Task: estimate the HSE06-D3(BJ)//r2SCAN+rVV10 result for the etch step (*Si)2(*SiH)SnH + H(g) → (*Si)(*SiH)SnH2 + *Si• (H• breaking the Sn-Si back bond, from the Sn side; Sn in place of the reacting Si atom) on Si(100)-(2×1):H with one H per dimer atom (1.18 nm² cell) (remark: not checked against measurements).
Answer: reaction energy from separated reactants to product -0.74 eV

Task: estimate the r2SCAN with semicore states result for an O atom (bonded to 2 In and 1 Ga at 1.80 to 2.17 Å) in a-In-Ga-O (cation ratio In:Ga = 2:1) (defect-free, quenched sample 7) (remark: such values missed their lab check; a learned potential made the glass).
Answer: C_Q(¹⁷O) 5.49 MHz

Q: What does TASK on r2SCAN+rVV10 geometries give for 2H-MoSe₂:Cl (P63/mmc, [Cl] = 6.7×10²⁰ cm⁻³, 2.08% of Se sites) (bulk layered crystal, periodic array of neutral dopants, at the undoped r2SCAN+rVV10 lattice, site symmetry 3m, no spin-orbit coupling) (remark: not checked against measurements; another form is close in energy, and other methods may prefer it; its carriers are neither clearly free nor bound)?
A: The net magnetisation per impurity atom is 0.97 Bohr magnetons, the local magnetic moment of Cl is 0.03 Bohr magnetons and the magnetic moment on the atoms neighboring Cl is 0.98 Bohr magnetons.

Q: What does r²SCAN give for a (112̄0) slab of titanium aluminum carbide Ti₂AlC (space group P6₃/mmc) (MAX-phase structure, 12.2 Å slab, relaxed in the 1×1 cell, cut between atomic planes 1.53 Å apart, with Ti, Al and C outermost on both sides, for the Al atom 0.49 Å below the outermost atom) (remark: may depend on the slab's thickness; r2SCAN probably overstates the clean faces' magnetism)?
A: The atomic displacement along the outward surface normal from the bulk-truncated position is -0.52 Å, the displacement parallel to the surface from the ideal bulk site is 0.32 Å, the net Bader charge is -0.80 e, the shortest Al-Al interatomic distance is 2.7 Å and the atomic moment μ_at is 0.01 Bohr magnetons.

Task: estimate the B3LYP-D4/C-PCM result for MoO₂(OH)-NHMoO₂OH in water (before any attack on the bond shown by the dash).
Answer: molybdenum–nitrogen separation along the bond to the leaving group 1.949 Å

Task: estimate the GGA-PBEsol result for (Ti, Li)-codoped rock-salt MgO (1 Ti and 2 Li replacing Mg, 16 formula units) (lowest arrangement found, stress-free, space group I4/mmm, pseudocubic axes a ≤ b ≤ c) (remark: the same calculation in r2SCAN+rVV10 missed its lab check).
Answer: soft-mode frequency ω_s in the a direction 249 cm⁻¹, frequency of the soft mode polarized along b 261 cm⁻¹, soft-mode frequency along the c axis 261 cm⁻¹, soft-mode share of the a-axis lattice permittivity 0.15, relative contribution of the soft mode to the lattice dielectric constant along b 0.18 and relative contribution of the soft mode to the lattice dielectric constant along c 0.18

Q: What does HISS + transition-state theory with r2SCAN prefactors give for oxygen vacancy in amorphous In–Ga–Zn–O (In:Ga:Zn = 1:1:4) (156-atom sample no. 4) (remark: a learned potential made the glass; not checked against measurements; corrected for the glass's own relaxation)?
A: The log10 of the defect diffusion coefficient in cm²/s at 100 °C, with the Fermi level at the CBM and trapping at charge 0 is -31.9.

Q: What does optB88-vdW//rev-vdW-DF2 give for the reaction CH3CH2OH* → CH3CH2O* + H* on Ir(111) precovered with 2.9 PF3 per nm² (1.03 nm² cell) (remark: not checked against measurements)?
A: The ΔE_rxn (species adsorbed separately) is 0.18 eV.

Q: What does ωB97M-V/SMD//B3LYP-D4 give for the transition state in the aqueous oxidation of the Ge-H bond of GeH2(SiH3)-H (a cluster model of SiGe) by H2O2 with F⁻ (3 further explicit waters, etchant at 1 mol/L, its parts already together, one-step oxidation; at this point: Ge-O forms, H-O forms, Ge-H breaks, O-O breaks and H transfer) (remark: probably too high, as this functional overestimates saddles with a long O-O bond)?
A: The Ge–H(leaving group) Wiberg bond index is 0.59, the intrinsic atomic orbital partial charge on the central germanium atom is 0.29 e, the IAO atomic charge on the departing H atom is 0.06 e and the Ge-O WBO (bond being formed) is 0.14.

Task: estimate the r2SCAN+rVV10 result for a Zr atom (in C8H26N4Zr; bonded to 4 N, and to 2 O of the surface) of reacted Zr(NMe2)4 (turned into C8H26N4Zr (with H2 from the slab, on O)) on hydroxylated monoclinic HfO2(001), with 7.6 bridging OH per nm² (coverage 0.95 per nm²) (remark: other products may be lower).
Answer: shortest Zr–N bond length 2.05 Å, largest bonded Zr–N distance 2.45 Å, min. Zr-O bond length (to surface) 2.10 Å, longest Zr–O(surf) bond length 2.26 Å and vertical distance above the highest heavy atom of the adsorbate-free surface 1.8 Å

Task: estimate the HSE06 on r2SCAN geometries result for cleavage on the (100) plane of BeTe (beryllium telluride) (space group F4̄3m) (cut between atomic planes 1.42 Å apart, with Be outermost on one side and Te on the other) (remark: not checked against measurements; the clean faces are a reconstruction, which may need heat to form; may depend on the slab's thickness).
Answer: work of cleavage into two relaxed (1×1) surfaces 3.44 J m-2

Q: What does ωB97M-V//ωB97X-D3(BJ) give for the gas-phase silylation Ir(hfac)(CO)2 + Si2H6 → Ir(SiH3)(CO)2 + SiH3OC(CF3)(CHC(CF3)(O)) (hfac: hexafluoroacetylacetonate) (remark: not checked against measurements)?
A: The Δ_rH(298 K) is 77.7 kJ mol⁻¹, the molar Gibbs energy change on reaction at 100 °C and a pressure of 1 bar is 59.9 kJ mol⁻¹, the molar Gibbs energy change on reaction at 200 °C and a pressure of 1 bar is 55.6 kJ mol⁻¹, the molar Gibbs energy change on reaction at 300 °C and a pressure of 1 bar is 51.3 kJ mol⁻¹ and the molar Gibbs energy change on reaction at 400 °C and a pressure of 1 bar is 47.1 kJ mol⁻¹.

Task: estimate the PBEsol ΔSCF on r2SCAN+rVV10 geometries result for a Ge atom (bonded to 4 Cl) of intact adsorbed GeCl4 on TiN(100) (clean surface) (coverage 0.86 per nm²) (remark: not checked against measurements; partly dissociated, with a bond stretched by over 18%; a 3p hole stands in for the 3d one).
Answer: work-function-corrected Ge 3d5/2 binding energy shift vs. Ge with 4 bonded Cl neighbours in GeCl₄ vapour (Φ of the adsorbate-free surface added) -5.61 eV

Task: estimate the r2SCAN on HSE06 geometries result for Ti substituting for Hf next to F substituting for O in HfZrO₄ (HZO) (space group Pc) (polar orthorhombic phase, Hf and Zr in alternate (001) planes, charge +2, spin 1/2, on the O site with 1 Hf and 2 Zr at a mean 2.11 Å, about C1 symmetry, nucleus: Zr with 7 O at 2.02 to 2.36 Å, 2.36 Å from the atom with the most spin) (remark: hardly checked against measurements for such a metal; the isotropic part lacks core polarization; in a test radical the isotropic part was over 25% off the all-electron value).
Answer: Zr-91 spin-dipolar hyperfine constant A_dip (A∥ = A_iso + 2A_dip) -0.63 MHz

Q: What does RPBE//rev-vdW-DF2 give for surface dissociation AlH(N(CH₃)₂)* → AlH* + N(CH₃)₂* on RuAl(110) with Al/Ru termination?
A: The forward activation barrier from the adsorbed reactant is 1.66 eV.

Q: What does optB88-vdW//rev-vdW-DF2 give for SiHCl₃(a) → SiCl₃(a) + H(a) on Si-terminated Mo₃Si(110) predosed to a coverage of 14.8 F atoms/nm² (1.35 nm² cell) (remark: the same calculation in rev-vdW-DF2 missed its lab check on clean surfaces' barriers; the surface itself rearranges; the layer rearranges into a higher form than its reference, and a lower one may exist; the layer rearranges into a lower form than its reference; the layer has a lower arrangement that the search missed; counts from the reactant's rearranged layer; the top may be too high, as its layer is in a higher form than the reactant's; may include a further rebuilding of the surface; the barrier may be too low, as DFT didn't follow the whole path)?
A: The reverse barrier height, E_b,rev, from products at infinite separation on the surface is 1.52 eV.

Task: estimate the r2SCAN+rVV10 result for Hf₀.₂₅Zr₀.₇₅O₂:Ba (Pca2₁, 3.12% cation-site substitution, 1.56% of O sites vacant for charge balance) (stress-free, one quasi-random Zr24Hf7BaO63 cell).
Answer: volumetric mass density 6.990 g/cm^3 and effective infrared-active mode frequency 301 cm⁻¹

Q: What does r²SCAN give for an In atom (bonded to 5 O; 3.16 Å from the defect) at interstitial H (charge +1; as a hydroxyl; nearest metals Zn at 2.4 Å, Zn at 2.5 Å, In at 2.7 Å, In at 2.7 Å and Zn at 3.0 Å) in a-In-Zn-O (cation ratio In:Zn = 1:2) (remark: such values missed their lab check, which had only other elements; a learned potential made the glass)?
A: The ¹¹⁵In NMR quadrupolar coupling parameter C_Q is -132 MHz and the quadrupolar asymmetry parameter η_Q is 0.83.

Q: What does r2SCAN+rVV10 give for Sr-Hf codoped zincblende GaN with 4.17% and 4.17% of the cations replaced, respectively (stress-free, one quasi-random Ga44Sr2Hf2N48 cell) (remark: not checked against measurements)?
A: The energy relative to the wurtzite-type (B4) structure is 37.5 meV per formula unit.

Task: estimate the HSE06-D3//r2SCAN+rVV10 result for RuCp2 adsorbed on bare α-Al2O3(1-102) (coverage 0.82 per nm², intact) (remark: not checked against measurements).
Answer: energy of adsorption, negative when adsorption is favorable -0.98 eV

Task: estimate the binary-encounter-Bethe (BEB) theory on G0W0 levels//ωB97X-D3(BJ) result for gaseous SnMeBr (name: bromo(methyl)tin) (remark: not checked against measurements).
Answer: ionization rate constant K_iz for Maxwellian electrons at T_e = 2 eV 6.7e-16 m³/s, ionization rate constant K_iz for Maxwellian electrons at T_e = 3 eV 4.6e-15 m³/s, ionization rate constant K_iz for Maxwellian electrons at T_e = 5 eV 2.5e-14 m³/s and ionization rate constant K_iz for Maxwellian electrons at T_e = 10 eV 1.1e-13 m³/s

Task: estimate the HSE06 result for As_Ga near the Al₂O₃/As-terminated In₀.₅Ga₀.₅As(001) interface (2.3 Å into the In0.5Ga0.5As from interface 1, the upper As-terminated (001) face of In0.5Ga0.5As against Al2O3) (remark: one site in one model; one charge is only metastable; this method missed its lab check).
Answer: thermodynamic charge-state transition energy (0/-1) from the valence band top of In₀.₅Ga₀.₅As 1.27 eV, thermodynamic charge-state transition energy (0/-2) from the valence band top of In₀.₅Ga₀.₅As 1.03 eV and thermodynamic charge-state transition energy (-1/-2) from the valence band top of In₀.₅Ga₀.₅As 0.79 eV

Task: estimate the HSE06 on r2SCAN geometries result for a Zn atom (bonded to 5 O; to 4 O without the defect; 2.50 Å from the defect) at interstitial H (charge -1; as a hydroxyl; nearest metals Zn at 2.5 Å, In at 2.7 Å, In at 2.8 Å, In at 3.0 Å and Zn at 3.1 Å) in amorphous In-Ga-Zn-O (In:Ga:Zn = 2:1:2) (remark: such values missed their lab check; a learned potential made the glass; metals trap two of the electrons, and in HSE06 such forms are almost never as stable as charge +1; includes a lasting rearrangement of the glass).
Answer: ⁶⁷Zn C_Q -17.9 MHz

Task: estimate the r2SCAN-D4//ωB97X-D3(BJ) result for the gas-phase protolysis Cu(hfac)(vtms) + HI → Cu(vtms)I + Hhfac (Hhfac: hexafluoroacetylacetone (enol), hfac: hexafluoroacetylacetonate, vtms: vinyltrimethylsilane, SiC5H12) (remark: the same calculation in ωB97M-V missed its lab check on transition metals' reaction enthalpies).
Answer: Δ_rH(298 K) 7.2 kJ mol⁻¹